Calculated properties

Calculations on hexagonal-diamond Ge(11-20) surface (4.1 Å thick hydrogen-passivated film) with GGA-PBE yield an ionization potential (IP) of 5.38 eV.